Compound & Space group & System & Method & Remark & Result & measured \\
\hline
SrCaPt$_2$Al$_6$ intermetallic & Amm2, orthorhombic & - & LDA & - & theoretical band gap 0.00 eV & - \\
Ca3Mg7Zn2 & C2/m & neutral Mg vacancy (6-fold site), 36-atom cell, from the pure elements & r²SCAN & - & formation energy 1.13 eV & - \\
vanadium titanium oxide V$_2$Ti$_2$O$_7$ & P$\bar{1}$, triclinic & (010) face, thickness t = 5.0 Å & HSE & - & magnetic moment 0.36 μB/atom & - \\
calcium iron nitride Ca$_2$FeN$_2$ & C2/m, monoclinic & (001) face, thickness t = 11.2 Å & GGA-PBEsol & not the ground state & density of states within about 0.2 eV of the Fermi level 0.294 states/eV per atom; spin polarisation near the Fermi level -2.13 %; largest spin moment on one atom 1.599 μB & - \\
indium gallium phosphide InGa$_2$P$_3$ & Pmn2$_1$, orthorhombic & - & GGA-PBEsol & - & theoretical widest gap near the Fermi level 1.116 eV; theoretical gap between filled and empty levels 1.116 eV & - \\
aluminum indium gallium arsenide AlIn$_2$GaAs$_4$ & P$\bar{4}$2m, tetragonal & - & r²SCAN & - & density 5.093 g/cm³; mean distance to the nearest neighbour 2.515 Å; lattice constant a 5.875 Å; lattice constant c 5.912 Å; mean distance from Ga to its 4 nearest neighbours 2.484 Å; mean distance from In to its 4 nearest neighbours 2.622 Å & - \\
Co$_2$Pt$_2$NiAl intermetallic & P4mm, tetragonal & (110) face, thickness t = 3.8 Å & LDA & doubtful: it includes the strain energy of another functional's geometry & surface energy 2.79 J/m2 & - \\
gallium sulfide GaS & C2/m, monoclinic & - & r2SCAN+D3(BJ) & - & bulk modulus 40 GPa & GaS (P63/mmc): bulk modulus = 37 GPa \\
Ti$_6$V$_6$Cr$_2$Cu intermetallic & Fmmm, orthorhombic & - & MACE-MPA-0 (machine-learned potential) & doubtful: the cell and its end members may not have kept one structure & energy of mixing from Ti2V2Cu and Ti2V2Cr in the I4/mmm structure 3.295 meV/atom & - \\
SrLiAgAlSe4 & C2 & - & HSE03 & - & theoretical band gap 0.00 eV & - \\
Ag$_2$GeS$_3$ & Cc, monoclinic & - & PET-OMAD-S (machine-learned potential) & - & shear modulus (Hill average) 16.42 GPa; Young's modulus (Hill average) 45.16 GPa; highest zone-centre vibration of the computed cell 399.7 cm⁻¹; Poisson's ratio (Hill average) 0.375; longitudinal speed of sound in a polycrystal 4.078 km/s; transverse speed of sound in a polycrystal 1.821 km/s & - \\
Zr$_8$Cu$_2$FeNi intermetallic & P422, tetragonal & - & EAM (force field) & - & bulk modulus 120 GPa & - \\
barium copper gallium germanide Ba$_2$CuGa$_3$Ge$_4$ & C222, orthorhombic & point defect $\mathrm{Si_{Ga}}$ (4-fold site), substituted fraction x = 1/9 & GGA-PBEsol & - & substitution energy 0.57 eV & - \\
Ta$_3$VCr$_7$Al intermetallic & P3m1, trigonal & point defect $\mathrm{Va_{Ta}}$ (q = 0) (next to 1 Al, 12 Cr and 3 Ta), 36 atoms/cell & GAM & - & density of states within about 0.4 eV of the Fermi level 0.942 states/eV per atom & - \\
Sn$_3$Ge$_4$Si$_5$ & Pm, monoclinic & - & GGA-PBEsol & - & density of states within about 0.4 eV of the Fermi level 0.073 states/eV per atom & - \\
In3GaS4 & P2/m & Te substituting for S (site 1 of 4), 1 in 16 & r2SCAN+SOC & doubtful: it includes the strain energy of another functional's geometry & substitution energy 0.98 eV & - \\